DFT results

Formula  Space group  Case  Method  Remark  Result
amorphous SiO2 with 4.1 OH per nm²  -  C atom (in C2H2; bonded to H and C, and to O of the surface) of reacted C2H2 (inserted into a surface Si-O bond), coverage 0.69 per nm²  r2SCAN on r2SCAN+rVV10 geometries  one small patch, and a learned potential made the glass; the surface is metastable, as it has a lower form; other products may be lower  Bader effective charge of carbon in the ground state 0.41 e; net Bader charge of the core-ionized carbon atom, core-hole charge included -0.57 e; gain in QTAIM electron population of the adsorbate due to the core hole (exaggerates the charge transfer) 0.72
isolated neutral Rb–Cs diatomic system  -  minimum-energy electronic state among those found  scalar-relativistic r2SCAN  -  splitting between the two lowest-energy electron configurations found (R = 2.6 Å) 0.78 eV; splitting between the two lowest-energy electron configurations found (R = 2.8 Å) 0.67 eV; splitting between the two lowest-energy electron configurations found (R = 3 Å) 0.62 eV; splitting between the two lowest-energy electron configurations found (R = 3.25 Å) 0.59 eV; splitting between the two lowest-energy electron configurations found (R = 3.5 Å) 0.57 eV; splitting between the two lowest-energy electron configurations found (R = 3.75 Å) 0.54 eV
CH2OH on Ni/Si-terminated NiSi(111)  -  -  rev-vdW-DF2  -  shortest C–Si bond length between adsorbate and surface 1.94 angstrom; shortest O–Si bond length between adsorbate and surface 2.12 angstrom; length of the C–H bond in the adsorbed state 1.10 angstrom; length of the C–O bond in the adsorbed state 1.48 angstrom; length of the O–H bond in the adsorbed state 0.99 angstrom
gas-phase dissociation Si(SiMe3)Cl2 → SiCl2 + SiMe3  -  -  r2SCAN-D4//ωB97X-D3(BJ)  not checked against measurements  ΔE_diss(0 K) 1.92 eV
HfO2(-111) (monoclinic, hydroxylated, 2.3 terminal OH nm⁻² + 2.3 bridging OH nm⁻²)  -  N atom (in C4H12NSi; bonded to 2 C and Si, and to Hf of the surface) of the adsorbed product of the step O-H* + SiMe2(NMe2)2 → O-SiMe2(NMe2)* + HNMe2, adsorbed at a surface density of 0.76 × 10¹⁴ per cm²  r2SCAN on r2SCAN+rVV10 geometries  the product may have lower forms  Bader effective charge of nitrogen in the ground state -1.48 e; net Bader charge of the core-ionized nitrogen atom, core-hole charge included -1.31 e; gain in QTAIM electron population of the adsorbate due to the core hole (exaggerates the charge transfer) 0.18
amorphous 2:2:1 indium-gallium-zinc oxide  -  Zn atom (bonded to 4 O at 1.86 to 2.15 Å), defect-free, melt-quenched sample 8  r²SCAN  such values missed their lab check; a learned potential made the glass  nuclear quadrupole coupling constant C_Q of ⁶⁷Zn 30.9 MHz; electric-field-gradient (EFG) asymmetry η 0.72
substitutional fluorine impurity (F_O) in amorphous In-Ga-Zn-O of composition In:Ga:Zn = 10:1:1  -  charge -1, as a fluoride ion, with two electrons trapped near it, with F bonded to In at 2.19 Å, In at 2.23 Å, In at 2.37 Å  r²SCAN  a learned potential made the glass; in a larger cell the conduction band may take its electrons  highest local vibrational mode frequency of the defect (harmonic, frozen host) 351 cm⁻¹; Bader charge q_Bader of that F -0.80 e
Al  Fm-3m  interstitial N at the intrinsic stacking fault on (111), relative to its lowest site in the bulk  r2SCAN (VASP)  not checked against measurements  site energy ΔE for 4-fold Al coordination, 0.8 Å from the central plane of the planar defect -0.096 eV; site energy ΔE for 4-fold Al coordination, 1.5 Å from the central plane of the planar defect -0.056 eV; site energy ΔE for 4-fold Al coordination, 2.9 Å from the central plane of the planar defect -0.020 eV; site energy ΔE for 4-fold Al coordination, 4.1 Å from the central plane of the planar defect 0.034 eV; site energy ΔE for 6-fold Al coordination, 11.6 Å from the central plane of the planar defect 0.797 eV